formula; symmetry; functional; shortest distance from Co to its first shell of neighbours [Å]; longest distance from Co to its first shell of neighbours [Å]
monoclinic Co₄GeSi₃; P2₁; r2SCAN; 2.261; 2.419